Simulation summary

## sapphire (Al₂O₃), iridium interstitial, charge 0, spin 1/2, about C1 symmetry, nucleus: Al with 4 O at 1.76 to 2.01 Å and 1 Ir at 2.18 Å, 2.18 Å from the atom with the most spin
DFT-HSE06 results
remark: this charge is never the stable one; the isotropic part lacks core polarization
isotropic ²⁷Al HFCC: -56.4 MHz
²⁷Al anisotropic hyperfine constant b (A∥ = a + 2b): -0.81 MHz

## AlN, defect pair of aluminum-site germanium and aluminum-site titanium, charge +1, spin 1/2, about Cs symmetry, nucleus: Al with 4 N at 1.85 to 1.94 Å, 3.19 Å from the atom with the most spin, mean of 2 alike
r2SCAN on HSE06 geometries results
remark: the isotropic part lacks core polarization
isotropic ²⁷Al HFCC: 5.98 MHz
²⁷Al anisotropic hyperfine constant b (A∥ = a + 2b): 0.60 MHz